{"formula": "Pd2MgSrSi2", "sg": "P-3m1", "xc": "LDA", "remark": "doubtful: it includes the strain energy of another functional's geometry", "ΔE_f [eV/atom]": -0.71}
{"formula": "BaFeNiP2", "sg": "F222", "xc": "PBEsol", "ΔE_f [eV/atom]": -0.89}